Computed values

Formula  Symmetry  Case  Method  Result
trigonal NaBa$_{2}$Ta$_{3}$O$_{9}$  P$\bar{3}$m1  nitrogen dopant on an oxygen site (4-fold site), on 1 of 18 sublattice sites  DFT (r2SCAN)  a-axis lattice constant 5.720 Å; c-axis length 7.029 Å; doped-site bond distance d$_{avg}$, averaged over the 2 nearest neighbours 1.944 Å; ΔV/V (per-atom volumes) 0.289 %
orthorhombic Y$_{2}$AgNi$_{3}$Ge$_{4}$  C222  lanthanum dopant on an yttrium site, on 1 of 6 sublattice sites  DFT (r2SCAN)  a-axis lattice constant 5.830 Å; b 5.866 Å; c-axis length 9.856 Å; doped-site bond distance d$_{avg}$, averaged over the 17 nearest neighbours 3.228 Å; ΔV/V (per-atom volumes) 1.350 %
orthorhombic HfPd  Cmcm  platinum dopant on a palladium site, on 1 of 12 sublattice sites  DFT (r2SCAN)  a-axis lattice constant 3.308 Å; b 10.31 Å; c-axis length 4.337 Å; doped-site bond distance d$_{avg}$, averaged over the 9 nearest neighbours 2.816 Å; ΔV/V (per-atom volumes) 0.055 %
monoclinic Al$_{2}$B$_{4}$PAs$_{5}$  Cm  -  DFT (r2SCAN)  a-axis lattice constant 13.06 Å; b 3.532 Å; c-axis length 8.730 Å
monoclinic In$_{6}$P$_{3}$AsSb$_{2}$  Pm  -  DFT (r2SCAN)  a-axis lattice constant 7.547 Å; b 4.349 Å; c-axis length 10.65 Å
TaNbSi  -  (110) film, about 9 Å thick ({112} on the underlying tetragonal axes)  DFT-PBEsol  a-axis lattice constant 5.025 Å; b 8.682 Å; ⟨d$_{NN}$⟩ 2.588 Å; vertical height h between the lowest and highest atoms 7.045 Å
hexagonal K$_{3}$Bi  P6$_{3}$/mmc  tin dopant on a bismuth site, on 1 of 6 sublattice sites  DFT (r2SCAN)  a-axis lattice constant 6.179 Å; c-axis length 11.06 Å; doped-site bond distance d$_{avg}$, averaged over the 11 nearest neighbours 3.864 Å; ΔV/V (per-atom volumes) 1.057 %
Mg4NiZn  Fmmm  Au substituting for Zn, 1 in 4  DFT (r2SCAN)  a-axis lattice constant 8.997 Å; b 8.990 Å; c-axis length 10.96 Å; doped-site bond distance d$_{avg}$, averaged over the 10 nearest neighbours 2.778 Å; ΔV/V (per-atom volumes) 0.261 %
monoclinic ordered InSe$_{0.75}$S$_{0.25}$  Pm  -  HSE06+D3  a-axis lattice constant 6.908 Å; b 3.988 Å; c-axis length 8.805 Å; crystal density 5.163 g/cm^3; ⟨d$_{NN}$⟩ 2.594 Å; conventional unit-cell parameter β 105.1 °
NbAu2  P6/mmm  Ni substituting for Au, 1 in 18  DFT (r2SCAN)  a-axis lattice constant 4.636 Å; c-axis length 2.733 Å; doped-site bond distance d$_{avg}$, averaged over the 11 nearest neighbours 2.802 Å; ΔV/V (per-atom volumes) -1.477 %
rhombohedral Mg$_{2}$La$_{3}$Al$_{7}$  R$\bar{3}$m  zinc dopant on an aluminum site (7-fold site), on 1 of 28 sublattice sites  DFT (r2SCAN)  a-axis lattice constant 5.769 Å; c-axis length 27.43 Å; doped-site bond distance d$_{avg}$, averaged over the 7 nearest neighbours 2.841 Å; ΔV/V (per-atom volumes) -0.224 %
tetragonal Rh$_{4}$InSn$_{6}$  I$\bar{4}$2m  -  DFT (r2SCAN)  a-axis lattice constant 6.897 Å; c-axis length 9.736 Å; crystal density 8.882 g/cm^3; ⟨d$_{NN}$⟩ 2.646 Å; minimum interatomic distance 2.589 Å